| Compound | Theory | a-axis length [Å] | Lattice parameter c [Å] | measured |
|---|---|---|---|---|
| stannite silver zinc tin sulfide | r2SCAN meta-GGA | 5.482 | 12.20 | a = 5.786, c = 10.829 Å (pirquitasite, stannite type) |